When a (01-12)-oriented Co2Sn3Te3 surface (R-3) (terminated by a half layer of Sn over Te) is calculated with r²SCAN, the E_vac − EF is 4.50 eV. We ran r²SCAN on the (0001) surface of Lu2In (P63/mmc) (ending in LuIn over Lu) and found that its E_vac − EF is 3.68 eV. When a (100)-oriented Pd7Se2 surface (P2_1/c) (terminated by Pd over Se) is calculated with r²SCAN, the E_vac − EF is 4.93 eV. When a (100)-oriented Fe3Pd4 surface (C2/m) (terminated by Fe over Pd) is calculated with r²SCAN, the E_vac − EF is 4.26 eV. We ran r²SCAN on a (100)-oriented Al2Ti7O15 surface (C2/m) (terminated by O over TiO) and found that its E_vac − EF is 3.90 eV. When a (001)-oriented PrOs4B4 surface (P4_2/n) (terminated by Os2B2 over Pr) is calculated with r²SCAN, the E_vac − EF is 4.20 eV. When a (100)-oriented NbRu surface (P4/mmm) (terminated by a half layer of Ru over Nb) is calculated with r²SCAN, the E_vac − EF is 3.97 eV. When the (001) surface of Sc2RuAg3 (P4/mmm) (ending in Ag over Ag and Sc) is calculated with r²SCAN, the E_vac − EF is 3.77 eV.